1. CoSe [P-3m1]: r²SCAN+rVV10 lattice constant a 3.684 Å, lattice constant c 6.136 Å
2. Ba₂Ag₃In₄Ga [P4̄m2]: r2SCAN meta-GGA lattice constant a 4.796 Å, lattice constant c 11.64 Å
3. SrPdIn₄ [P2₁/m], Ni substitutional on Pd (Ni(Pd)), 1 of 4 replaced: r2SCAN meta-GGA lattice constant a 4.560 Å, lattice constant b 7.491 Å, lattice constant c 8.875 Å, mean distance from the doped site to its 7 nearest neighbours 2.689 Å, change in volume per atom -1.236 %
4. In₃Al₂P₅ [C2/m]: r2SCAN meta-GGA lattice constant a 12.51 Å, lattice constant b 3.757 Å, lattice constant c 9.260 Å
5. Sn₃SeTe₂ [P3̄m1]: r2SCAN meta-GGA lattice constant a 4.408 Å, lattice constant c 10.87 Å
6. In₆PAs₂Sb₃ [P3m1], N substitutional on P (N(P)), 1 of 4 replaced: r2SCAN meta-GGA lattice constant a 4.431 Å, lattice constant c 21.73 Å, mean distance from the doped site to its 4 nearest neighbours 2.324 Å, change in volume per atom -1.746 %
7. Fe2Si [P-3m1], Sn substituting for Fe (next to 2 Fe and 6 Si), 1 in 24: r2SCAN meta-GGA (remark: doubtful: the cells may be in different spin or electronic states, so their differences needn't come from the stated change) lattice constant a 4.014 Å, lattice constant c 4.906 Å, mean distance from the doped site to its 8 nearest neighbours 2.653 Å, change in volume per atom 7.459 %
8. CsRbNa2Se2 [P4mm]: HSE06 hybrid DFT lattice constant a 4.940 Å, lattice constant c 8.029 Å, density 3.578 g/cm³, mean distance to the nearest neighbour 3.176 Å, mean distance from Se to its 4 nearest neighbours 2.952 Å